Calculated properties

Sc6Zr2Ag, (10-10) film, ≈15-Å-thick layer with the outermost Sc substituted by Y, indices in the ordered crystal's lattice basis | HSEsol | calculated energy band gap 0.00 eV
YHfNi2Al4 (Amm2) | GGA-PBEsol | calculated energy band gap 0.00 eV
VFe2Pt3, (110) film, ~8 Å thick ({110} of the parent tetragonal lattice), outermost Fe replaced by Co | r²SCAN (remark: doubtful) | calculated energy band gap 0.00 eV
In2Ga3As2Sb3 (Imm2) | HISS | calculated energy band gap 0.58 eV
Ti4RhAg (P4/mmm), (110) surface, 4.2 Å film | HSE | calculated energy band gap 0.00 eV
ZrTaSi, (001) film, about 7 Å thick (on the ordered crystal's own axes), with Hf for the outermost Zr | HSE03+SOC | calculated energy band gap 0.00 eV
ZnCdSn2Sb4 (I-4) | HSE | calculated energy band gap 0.31 eV
CsGaSe2 (C2/c) | GW (G0W0@r2SCAN) | calculated energy band gap 4.09 eV